Cu at the Si position in FeSi-type CoSi (on 1 of 16 sublattice sites) was studied in vdW-DF-cx (remark: doubtful: the moment doesn't fit the electron count, so bands are partly filled on this k-mesh), where its net spin moment of the cell equals 2.527 μB and its largest spin moment on one atom equals 0.227 μB.
Within PET-OMat-S (machine-learned potential), SrFeCoSi2 (#119) is found to have a shear modulus (Hill average) of 61.71 GPa, a Young's modulus (Hill average) of 144.3 GPa, an elastic constant C11 of 199.4 GPa, an elastic constant C12 of 45.55 GPa, an elastic constant C13 of 38.95 GPa and an elastic constant C33 of 77.31 GPa.
RuPt (#123) was studied in vdW-DF3-opt1, where its formation energy equals 0.1 eV/atom.
Within r2SCAN, ordered Hg0.2Zn0.8S0.2Te0.8 (#22) is found to have a lattice constant a of 6.056 Å, a lattice constant b of 6.065 Å, a lattice constant c of 30.30 Å, a density of 5.995 g/cm³, a mean distance to the nearest neighbour of 2.592 Å and a mean distance from Te to its 4 nearest neighbours of 2.677 Å.
Within MACE-MPA-0 (machine-learned potential), NpP (#221) is found to have a bulk modulus of 126 GPa.
TaGe2 (#153) was studied in r2SCAN+rVV10, where its density of states within about 0.4 eV of the Fermi level equals 0.301 states/eV per atom.
The (110) surface of V2MoAu (P4/mmm) (8.8 Å film) was studied in HSE06, where its work function equals 4.6 eV.
P substituting for N in K3N (P63/mcm) (1 in 6) was studied in vdW-DF-C09, where its density of states within about 0.4 eV of the Fermi level equals 0.779 states/eV per atom.
Within PBEsol, TbRh2Ge2 (#139) is found to have a formation energy of -0.9 eV/atom.
ZrAg5 (C2/m) was studied in HSE06, where its density of states within about 0.2 eV of the Fermi level equals 0.415 states/eV per atom.
Within r2SCAN, ScNi2AsO6 (#146) is found to have a lattice constant a of 5.035 Å and a lattice constant c of 13.70 Å.
Within LDA, a neutral Y vacancy in La3YGa4 (P4/mmm) (32-atom cell) is found to have a density of states within about 0.4 eV of the Fermi level of 0.717 states/eV per atom.
Within PET-OMat-S (machine-learned potential), ordered BaMnAl0.5In2.5 (#139) (remark: not the ground state) is found to have a volume of 26 Å³/atom.
Within LDA, Ti at the W position in WB2 (#166) (12.5% Ti doping) is found to have a density of states within about 0.4 eV of the Fermi level of 0.269 states/eV per atom.
ScPd6Ga2 (#12) was studied in HISS, where its calculated band gap equals 0.0 eV.
Within r2SCAN, a neutral F monovacancy (6-fold site) in Rb2KMnF6 (#87) (supercell of 30 atoms) is found to have a net spin moment of the cell of 13 μB and a largest spin moment on one atom of 3.973 μB.